Within HSE12, Cu3Ag3O2 (space group P1) is found to have an energy of mixing from Ag3O and Cu3O in the P-31m structure of 20.63 meV/atom.
AgCu5O2 (space group #8) was studied in DFT (r2SCAN) (remark: doubtful: the cell and its end members may not have kept one structure), where its energy of mixing from Ag3O and Cu3O in the P-31m structure equals 18.58 meV/atom.